Q: What does GGA-PBEsol give for AuLaO2 [P21/m]?
A: The ⟨d⟩ from the La site to its 6 NNs is 2.421 Å.

Task: estimate the r²SCAN result for lanthanum sulfide [C2/m, no. 12].
Answer: ⟨d⟩ from the La site to its 6 NNs 2.914 Å

Task: estimate the GGA-PBEsol result for Li2LaRhO4 [P2/m, no. 10].
Answer: ⟨d⟩ from the La site to its 6 NNs 2.361 Å